Crystal & Case & Theory & Boron–nitrogen distance for the bond that the reaction forms [Å] & Bond order (Mayer) of the B–N bond formed on going from reactants to products \\
\hline
an intermediate of the gas-phase ligand exchange Sc(Me-amd)3 + BH3 → ScH(Me-amd)2 + BH2N(C(CH3)(NCH3))(CH3) & singlet, with both the old and the new bonds; Me-amd: N,N'-dimethylacetamidinate & ωB97X-D3(BJ) & 1.54 & 0.92 \\